Simulation summary

We ran rev-vdW-DF2 on an ordered monolayer of the thiol C11H22S (R-SH → RS* + ½ H2, R = undec-10-enyl) on pristine Ag(111) (remark: this kind of calculation missed its lab check; without the metal adatoms that real thiolates bind) and found that its molecular areal density of lowest energy per molecule (candidates 3.97, 4.63 and 5.56) is 4.63 molecules/nm².